First-principles data

Crystal  Symmetry  Theory  Lattice constant a [Å]  Lattice constant c [Å]
VWS2Se2  P3m1, no. 156  PBE+D3(BJ)  3.214  12.24